Computed values

Task: estimate the r²SCAN+rVV10 result for a surface Si atom (bonded to 3 Co and 3 Si, and to O of the adsorbate; 0.1 Å below the adsorbate-free surface's top heavy atom) beside intact adsorbed tBuOH on clean CoSi2(111) surface with Si–Co–Si trilayer termination (coverage 0.91 per nm²).
Answer: d_min(Si–Co) 2.27 angstrom, max. Si-Co bond distance 2.30 angstrom, minimum Si–Si bond length 2.57 angstrom, longest Si–Si bond length 2.60 angstrom and d(Si–O_ads) 1.88 angstrom